{"formula": "fluorinated silica glass (SiOF) at 7 at.% F (simulated as Si₃₆F₈O₆₈)", "case": "one triplet O2 molecule, most stable site in a single supercell, center 3 Å from the nearest unperturbed host atom, shortest guest–host distance d(O–O) = 3.08 Å, static", "xc": "r2SCAN+rVV10", "remark": "the glass is a bond-switching model; the search can miss sites where the gas takes an electron or reacts", "highest harmonic vibrational wavenumber of the guest in the rigid glass [cm-1]": 1630, "harmonic wavenumber ν̃ of the 2nd highest guest mode in a rigid glass matrix [cm-1]": 100, "ω_harm of the guest (3rd highest mode, fixed host) [cm-1]": 90, "harmonic wavenumber ν̃ of the 4th highest guest mode in a rigid glass matrix [cm-1]": 70, "harmonic wavenumber ν̃ of the 5th highest guest mode in a rigid glass matrix [cm-1]": 60}
{"formula": "amorphous SiO2 with one OH group to six Si (modelled as Si36O75H6)", "case": "one triplet O2 molecule, at one cell's bottleneck, in a ring of 7 Si and 7 O atoms, centred 2.12 Å from the nearest atom of the undisturbed glass, closest contact O to H 2.20 Å, at the transition state", "xc": "r2SCAN+rVV10", "remark": "the glass is a bond-switching model; the search can miss sites where the gas takes an electron or reacts", "highest harmonic vibrational wavenumber of the guest in the rigid glass [cm-1]": 1590, "harmonic wavenumber ν̃ of the 2nd highest guest mode in a rigid glass matrix [cm-1]": 300, "ω_harm of the guest (3rd highest mode, fixed host) [cm-1]": 270, "harmonic wavenumber ν̃ of the 4th highest guest mode in a rigid glass matrix [cm-1]": 230, "harmonic wavenumber ν̃ of the 5th highest guest mode in a rigid glass matrix [cm-1]": 130}
{"formula": "SiBCN glass (H atomic fraction 8%, model stoichiometry Si₂₈B₂₄N₅₄C₈H₁₀)", "case": "one CO2 molecule, static geometry at the minimum-energy site of one simulation cell, centre 2.78 Å from the closest atom of the guest-free glass, closest contact O···H = 2.41 Å", "xc": "r2SCAN+rVV10", "remark": "the glass is a bond-switching model; for the intact gas, which may also react with the glass", "highest harmonic vibrational wavenumber of the guest in the rigid glass [cm-1]": 2400, "harmonic wavenumber ν̃ of the 2nd highest guest mode in a rigid glass matrix [cm-1]": 1350, "ω_harm of the guest (3rd highest mode, fixed host) [cm-1]": 640, "harmonic wavenumber ν̃ of the 4th highest guest mode in a rigid glass matrix [cm-1]": 630, "harmonic wavenumber ν̃ of the 5th highest guest mode in a rigid glass matrix [cm-1]": 80, "harmonic wavenumber ν̃ of the 6th highest guest mode in a rigid glass matrix [cm-1]": 70}
{"formula": "a-SiO₂", "case": "one CH4 molecule, TS geometry at one supercell's bottleneck, ringed by 8 Si and 8 O atoms and centred 2.02 Å from the nearest atom of the empty host, with a closest H–O contact of 2.14 Å", "xc": "r2SCAN+rVV10", "remark": "a learned potential made the glass", "highest harmonic vibrational wavenumber of the guest in the rigid glass [cm-1]": 3300, "harmonic wavenumber ν̃ of the 2nd highest guest mode in a rigid glass matrix [cm-1]": 3220, "ω_harm of the guest (3rd highest mode, fixed host) [cm-1]": 3190, "harmonic wavenumber ν̃ of the 4th highest guest mode in a rigid glass matrix [cm-1]": 3080, "harmonic wavenumber ν̃ of the 5th highest guest mode in a rigid glass matrix [cm-1]": 1570, "harmonic wavenumber ν̃ of the 6th highest guest mode in a rigid glass matrix [cm-1]": 1540}